Computed values

We ran RPBE//rev-vdW-DF2 on SiH3* → SiH2* + H* on the Si/Ti-terminated C54-TiSi2(131) surface (lattice parameters a < b < c) and found that its activation energy from the adsorbed reactant is 0.41 eV.
We ran RPBE on r²SCAN geometries on potassium diffusion by exchange with a vacancy in intermetallic ScAl (Pm-3m, No. 221) (on Sc's site, paired with a vacancy of Sc) (remark: not checked against measurements; the whole cell distorts, so it may depend on the cell's size; an upper bound; activation energies built on it missed their lab check) and found that its 3D migration barrier is 1.69 eV and its E_saddle,max (solute hops) − E_min (solute–vacancy pair) is 1.05 eV.
We ran PBEsol (partly with r²SCAN force constants) + T-matrix and Boltzmann transport on oxygen-site arsenic in sapphire (aluminium oxide) (neutral, 1 unpaired electron, 1e20 defects/cm³) (remark: the same calculation in r2SCAN missed its lab check; leaves out scattering by the defect's spin or reorientation) and found that its average inverse phonon lifetime due to defects at 2 THz is 3.3 ns⁻¹, its average inverse phonon lifetime due to defects at 3 THz is 120 ns⁻¹, its average inverse phonon lifetime due to defects at 4 THz is 160 ns⁻¹, its average inverse phonon lifetime due to defects at 6 THz is 240 ns⁻¹, its average inverse phonon lifetime due to defects at 8 THz is 190 ns⁻¹ and its average inverse phonon lifetime due to defects at 12 THz is 210 ns⁻¹.
When Mg2 cluster on Al(111) (unreacted with the surface) is calculated with GGA-PBEsol (remark: the same calculation in r2SCAN+rVV10 missed its lab check), the heaped or upright form energy, taken relative to the flat-lying form is 1.00 eV.
We ran GGA-PBEsol on Fe5 cluster adsorbed on clean RuAl(110) (unreacted with the surface) (remark: the same calculation in r2SCAN+rVV10 missed its lab check; its magnetic state differs between methods) and found that its heaped or upright form energy, taken relative to the flat-lying form is 0.99 eV.
When hafnium-site silicon adjacent to an oxygen-site vacancy in monoclinic hafnium dioxide (P21/c, No. 14) (on the O site with 3 Hf neighbours at a mean 2.08 Å, net spin 1 μB at charge +1 and 0 μB at charge 0, in a metastable form at charge 0) is calculated with HISS (remark: one charge is never the lowest (negative U); this method missed its lab check), the (1+/0) defect level above the top of the valence band is 5.28 eV and the (1+/0) defect level below the bottom of the conduction band is 1.30 eV.
We ran HSE06 on r²SCAN geometries on AlN (hexagonal, P63mc) with 2.78% Pb occupancy on the Al site (1.3×10²¹ cm⁻³) (periodic array of neutral dopants, at the undoped r2SCAN lattice, no spin-orbit coupling) (remark: not checked against measurements) and found that its dopant-induced VB edge shift (host-core reference) is -0.002 eV, its remaining spectral weight at the top of the valence band is 80 %, its proportion of the VBM wavefunction residing on Pb is 1.9 % and its valence-band-edge spin splitting ΔEv (minority − majority) is 0.094 eV.
When a shorted capacitor of polar (Pca21) ZrO2 (001) between CoAl(110) electrodes (8 cation planes thick, CsCl-type CoAl strained to fit the film, abrupt single-domain model, polarization counted from cubic fluorite, polarized from bottom to top, with one O moved from the film's outermost layer into the electrode at the top interface, one per 80 Å², neutral cell) is calculated with PBEsol with a finer k-mesh on r²SCAN+rVV10 geometries (remark: the same calculation in r2SCAN+rVV10 missed its lab check; the electrode is strained by up to 6.5%), the energy to transfer that O atom into the electrode is 2.49 eV.
When PdSi (Pnma) (MnP-type structure, axes b < a < c, in shear on (001) along [010], other stresses relaxed) is calculated with r²SCAN, the shear modulus G at small strain is 87 GPa.
We ran r²SCAN+rVV10 on the polar Pca2₁ phase of HfO2 with 12.5 cat.% Y and compensating vacancies on 3.12% of O sites ((001) film at 0% biaxial strain, one quasi-random Hf28Y4O62 cell, uniform polarization reversal with oxygen crossing the cation planes, through Pbcm) (remark: this method missed its lab check; real films switch at far lower fields) and found that its intrinsic coercive field for forward switching, from the steepest slope of the energy path is 21.7 MV/cm and its backward intrinsic coercive field (maximum-slope estimate from the switching path) is 31.0 MV/cm.
When an antiparallel bilayer of GaSe-type AlS on HfS2 in AbC AccA stacking (sites lettered from the bottom, anions in capitals, strained to a common lattice) is calculated with HSE06 on r²SCAN+rVV10 geometries (remark: not checked against measurements), the theoretical band-gap energy is 1.65 eV.
We ran HSE on a Ga atom (bonded to 3 N at 1.87 to 1.89 Å; 0.0 Å from the defect's centre; 1.2 Å into the GaN from the interface at the Ga face (0001) of GaN) at a Ga dangling bond (backed by three N) (charge +1; 1.2 Å into the GaN from the interface at the Ga face (0001) of GaN) in a stack of Al2SiO5 on GaN(0001) (remark: one small model of the interface) and found that its ground-state Ga partial charge from intrinsic atomic orbitals is 0.95 e.
When an O atom (bonded to 2 Ga and 1 Zn at 1.83 to 1.88 Å) in amorphous oxide with a metal composition of In:Ga:Zn = 1:3:6 (defect-free, quenched sample 5) is calculated with LAK on r²SCAN geometries (remark: such values missed their lab check; a learned potential made the glass), the ¹⁷O quadrupole coupling C_Q (eQV_zz/h) is 4.94 MHz.
We ran r²SCAN+rVV10 on bare In0.5Ga0.5As(110) following chlorine adsorption, 2.7 × 10¹⁴ cm⁻² Cl added (1.46 nm² cell) (remark: a rebuilt layer, which a real surface needn't reach; the alloy is an ordered stand-in) and found that its no. of broken back bonds (whole cell) is 4.
We ran RPBE on r²SCAN geometries on titanium-site gallium in titanium tantalum nitride TiTaN2 (I41/amd, No. 141) (an ordered alloy) (remark: not checked against measurements) and found that its Ga impurity formation energy, referenced to bulk Ga and bulk Ti is 3.93 eV.
We ran r²SCAN on HSE06 geometries on zinc-site lithium adjacent to zinc-site magnesium in ZnO (zinc(II) oxide) (charge 0, spin 1/2, about Cs symmetry, nucleus: O with 4 Zn at 1.95 to 1.99 Å, 3.05 Å from the atom with the most spin, mean of 2 alike) (remark: in a test radical the isotropic part was over 25% off the all-electron value) and found that its isotropic ¹⁷O HFCC is -4.70 MHz and its axial component of the ¹⁷O hyperfine tensor, (A∥ − A_iso)/2 is -7.28 MHz.
We ran PBE0-D3(BJ) on r²SCAN+rVV10 geometries on one triplet O2 molecule in a-Y2Si2O7 (at one cell's bottleneck, centred 1.76 Å from the nearest atom of the undisturbed glass, closest contact O to O 2.29 Å) (remark: not checked against measurements; a learned potential made the glass; the search can miss sites where the gas takes an electron or reacts; what the saddle joins is unconfirmed; the top is approximate, as no saddle converged) and found that its permeation barrier (highest point on the lowest-barrier path through the glass, relative to the free gas) is 2.14 eV and its diffusion barrier (highest point on the lowest-barrier path through the glass, relative to the lowest-energy site) is 1.91 eV.
When Ta(NtBu)(NEt2)3 adsorbed on a free monolayer of h-BN (coverage 0.74 per nm², intact) is calculated with r²SCAN+rVV10 in VASP (remark: not checked against measurements), the E_ads (negative for stable adsorption) is -0.98 eV.
We ran r²SCAN+rVV10 on a gain peak (mostly the bend of OH bonded to Si) in the infrared difference spectrum (after less before, reacting groups only, field normal to the surface, 20 cm-1 line width) of the step O-H* + Si(nPr)(OMe)3 → O-Si(OMe)3* + C3H8 on amorphous SiO2 with 4.1 OH/nm² (1.5 nm² cell) (remark: such values missed their lab check in r2SCAN+rVV10; one small patch, and a learned potential made the glass; the product may have lower forms) and found that its harm. freq. is 1196 1/cm.
When one Sr adatom on free-standing monolayer h-BN with a Stone-Wales defect (where it lands from below) is calculated with r²SCAN+rVV10 (remark: this method missed its lab check; the atom heals the defect), the z coordinate relative to the sheet's mid-plane is -3.53 angstrom.
When solid Y(C5H4SiMe3)3 (C5H4SiMe3 has SMILES C[Si](C)(C)c1cc[cH-]c1) (molecular crystal, space group Pbca, 8 formula units per primitive cell) is calculated with rev-vdW-DF2, the Y-C bond length (avg.) is 2.690 angstrom, the shortest intermolecular d(C···H) is 2.69 angstrom, the smallest intermolecular H–H separation is 2.18 angstrom and the smallest intermolecular C–C separation is 3.47 angstrom.
When a substitutional aluminum impurity adjacent to a carbon self-interstitial in diamond (carbon) (charge 0, spin 1/2, about C1 symmetry, nucleus: Al with 5 C at 1.79 to 2.24 Å, part of the defect, 4.11 Å from the atom with the most spin) is calculated with r²SCAN on HSE06 geometries, the e²qQ/h of ²⁷Al is 25.1 MHz and the Voronoi spin population of the atom is 0.004 electrons.
When interstitial H near the interface of nitrided SiO2 on Si0.75Ge0.25(110) strained to Si (5.1 Å into the amorphous SiO2 from interface 2, bonded to 1 O at charge +1, bonded to 1 Si at charge -1) is calculated with r²SCAN (remark: one site in one model; its depth differs with its charge; the same calculation in HSE06 missed its lab check), the U_eff (q = 0) is -1.84 eV.
We ran r²SCAN on a V_O–2H complex near the a-SiO2/β-Ga2O3(-201) interface (1.0 Å into the β-Ga2O3 from interface 1) (remark: one site in one model; a metastable level in HSE06; the passivant doesn't stay bonded at the defect; the defect moves or rebonds away from this site; its depth differs with its charge; the same calculation in HSE06 missed its lab check) and found that its Fermi-level position of the +3/+2 charge-state crossover above the β-Ga2O3 VBM is 0.66 eV.